Simulation summary

crystal; system; theory; remark; formation energy (against CH4(g), H2O(g) and H2(g)) [eV]
CH₃O on Ru(0001) precovered with 1.3 ethylbenzene molecules per nm²; 1.59 nm² cell, PhEt: ethylbenzene; rev-vdW-DF2; this method missed its lab check on clean surfaces; 0.50